{"formula": "germanium(II) selenide", "sg": "R3̄m, rhombohedral", "case": "p-type transport", "xc": "HSE06 with spin–orbit coupling", "Seebeck coefficient (1e+18 cm⁻³ doping, 300 K) [μV K⁻¹]": 292, "Seebeck coefficient (1e+19 cm⁻³ doping, 300 K) [μV K⁻¹]": 252, "Seebeck coefficient (1e+20 cm⁻³ doping, 300 K) [μV K⁻¹]": 82}